Hf8N5 (hafnium nitride) (space group P-4m2, #115), (001) surface plane
functional: r²SCAN
remark: on the Hf2N side of (001), with the saddle 0.47 eV below the gas
barrier to splitting gaseous H2O in r2SCAN: 0.00 eV